Computed values

Compound & Case & Theory & Remark & Average length of the stretching bonds [Å] & Cartesian interatomic force constant along the bond [eV/Å²] & Fraction of the band's vibrational character from the assigned motion [%] \\
\hline
a-SiO$_{2}$ (4.1 OH/nm²) & band of the antisymmetric Si-O stretch of O bonded to two Si (one mode per cell) at the reacting site after the step O-H* + SiMe3(OMe) → O-SiMe2(OMe)* + CH4, in-plane cell area of 1.5 nm² & r2SCAN+rVV10 & one small patch, and a learned potential made the glass; the product may have lower forms & 1.619 & 26.0 & 79 \\